Computed values

GLLB-SC predicts that thortveitite-type zinc pyrovanadate (at 3 GPa) (remark: doubtful) has a hole eff. mass (directional harmonic avg.) of 2.693 m_0.